First-principles data

| Compound | Symmetry | Case | Theory | Wavenumber below which vibrational modes carry 50% of the heat current [1/cm] | Wavenumber below which vibrational modes carry 90% of the heat current [1/cm] |
|---|---|---|---|---|---|
| La3ZnAlS7 | P6_3, hexagonal | T/K = 300 | r2SCAN | 37 | 98 |
| CdIn2GeAs4 | I-42m | at 600 K | r²SCAN+rVV10 | 28 | 81 |
| CdIn2SiAs4 | I-42m, tetragonal | T/K = 600 | r²SCAN+rVV10 | 31 | 81 |
| YWN3 | C2/c | at 300 K | r2SCAN | 53 | 141 |
| BaNi2Sn2O7 | I4/mmm, tetragonal | T/K = 600 | r²SCAN+U | 88 | 269 |
| ilmenite magnesium metastannate | - | T/K = 600 | r2SCAN | 74 | 239 |
| NbO2I | Pnma, orthorhombic | T/K = 600 | r²SCAN+rVV10 | 69 | 683 |
| SnVO4 | Cmmm, orthorhombic | T/K = 600 | r²SCAN+U | 118 | 315 |
| MgCo2V2O8 | C2/m, monoclinic | T/K = 300 | r²SCAN+U | 75 | 228 |
| SrCa5Te6 | C2/m, monoclinic | T/K = 300 | r²SCAN+rVV10 | 44 | 85 |
| Ag3VSeS3 | R3m | at 300 K | r²SCAN+rVV10 | 19 | 48 |
| CeMo6S8 | R-3, rhombohedral | T/K = 600 | r2SCAN | 48 | 129 |
| NiHf2S4 | Cm, monoclinic | T/K = 300 | r2SCAN | 43 | 97 |
| Gd2S3-type yttrium oxide | Pnma, orthorhombic | T/K = 300 | r2SCAN | 95 | 263 |
| CrB-type tantalum monoboride | - | T/K = 300 | r2SCAN | 153 | 196 |
| MgSiAsP | I2_12_12_1, orthorhombic | T/K = 300 | r2SCAN | 53 | 136 |
| inverse spinel magnesium gallate | Imma, orthorhombic | T/K = 300 | r2SCAN | 81 | 188 |
| BaCu4TiO(PO4)4 | P42_12, tetragonal | T/K = 300 | r2SCAN | 50 | 234 |
| CoCr(BO3)2 | R-3 | at 300 K | r²SCAN+U | 146 | 302 |
| BaAl2GeS6 | P1 | at 300 K | r2SCAN | 38 | 210 |
| TiCr5Ga2 | P-4m2, tetragonal | T/K = 300 | r2SCAN | 113 | 203 |
| AgGaSeS | I2_12_12_1, orthorhombic | T/K = 300 | r2SCAN | 43 | 223 |
| MgAl2Se4 | I-42m, tetragonal | T/K = 600 | r²SCAN+rVV10 | 53 | 110 |
| Ca2HfO4 | Pbca, orthorhombic | T/K = 600 | r2SCAN | 67 | 243 |